Crystal & Symmetry & System & Functional & Result \\
\hline
rutile NbO$_2$ & - & pressurized to 2 GPa & r2SCAN & D(E) averaged from about 0.2 eV below to about 0.2 eV above E$_F$ 0.445 states/eV per atom \\
KLaSn2O6 & P4/mmm & - & SevenNet-l3i5 (machine-learned potential) & K$_0$ 147 GPa \\
GaAl$_2$BN$_4$ & P3m1, #156 & - & PET-OMAD-S (machine-learned potential) & elastic modulus C$_{44}$ 100.6 GPa \\
InAl3P2As2 & P3m1 & - & GFN1-xTB (tight binding) & volume per atom 22.7 Å³/atom \\